{"compound": "TiV3Sb2(PO4)6", "space_group": "P1", "method": "r²SCAN+U", "average partial charge on titanium by Bader partitioning [e]": 2.20, "average partial charge on vanadium by Bader partitioning [e]": 2.07, "average partial charge on antimony by Bader partitioning [e]": 2.10, "average partial charge on phosphorus by Bader partitioning [e]": 3.89, "average partial charge on oxygen by Bader partitioning [e]": -1.50}
{"compound": "CaSc2In9", "space_group": "P4/mmm", "method": "r2SCAN", "average partial charge on calcium by Bader partitioning [e]": 1.27, "average partial charge on scandium by Bader partitioning [e]": 1.38, "average partial charge on indium by Bader partitioning [e]": -0.45}
{"compound": "SrMg10Zn2", "space_group": "Fmmm", "method": "r2SCAN", "average partial charge on strontium by Bader partitioning [e]": 1.24, "average partial charge on zinc by Bader partitioning [e]": -2.57}
{"compound": "Sn2O3", "space_group": "C2/m", "method": "r²SCAN+rVV10", "average partial charge on tin by Bader partitioning [e]": 1.96, "average partial charge on oxygen by Bader partitioning [e]": -1.31}
{"compound": "PtGaSi", "space_group": "F-43m", "method": "r2SCAN", "average partial charge on platinum by Bader partitioning [e]": -1.56, "average partial charge on gallium by Bader partitioning [e]": 0.80, "average partial charge on silicon by Bader partitioning [e]": 0.76}
{"compound": "PrAs2", "space_group": "P2_1/c", "method": "r2SCAN", "average partial charge on praseodymium by Bader partitioning [e]": 1.66, "average partial charge on arsenic by Bader partitioning [e]": -0.83}
{"compound": "LaYSb2", "space_group": "R-3m", "method": "r²SCAN+rVV10", "average partial charge on lanthanum by Bader partitioning [e]": 1.59, "average partial charge on yttrium by Bader partitioning [e]": 1.75, "average partial charge on antimony by Bader partitioning [e]": -1.67}
{"compound": "YHf2P3", "space_group": "P-3m1", "method": "r2SCAN", "average partial charge on yttrium by Bader partitioning [e]": 1.78, "average partial charge on hafnium by Bader partitioning [e]": 1.83, "average partial charge on phosphorus by Bader partitioning [e]": -1.81}